DFT results

Li8ZnCdN4 in P2/m / HSE06 (remark: doubtful: it includes the strain energy of another functional's geometry) / energy relative to the composition-weighted average of Li4ZnN2 and Li4CdN2 in their R-3m forms: 6.865 meV/atom